Simulation summary

At the HSE06 on r²SCAN geometries level, a single interstitial La atom in a-SiOCN:H with 11% H (charge state q = +3, electron chemical potential at midgap, average over the cells' most stable sites) (remark: not checked against measurements; the glass is a bond-switching model) shows a solution energy relative to an isolated La atom of -3.58 eV.
At the RPBE on rescaled r²SCAN geometries level, the bound vacancy–oxygen pair in Ta (space group Im-3m, #229) (oxygen uptake from H2O with H2 evolution, at a site bordered by 5 Ta, counting the cost of creating the vacancy) (remark: not checked against measurements) shows a solution energy E_sol excluding zero-point energy of 1.05 eV and a heat of solution with the ZPE correction calculated in r2SCAN of 0.84 eV.